Calculations on an ultrathin sheet of Al2BN3 (in-plane εxx = εyy = -1%) with PET-MAD-S 1.6 (machine-learned potential) (remark: without LO-TO splitting) yield a highest Γ-point phonon frequency of 1223 cm⁻¹.
With Stillinger-Weber (force field), we obtain for Zn3S2Se in P3m1 (at 3 GPa) (remark: without LO-TO splitting) a highest Γ-point phonon frequency of 477 cm⁻¹.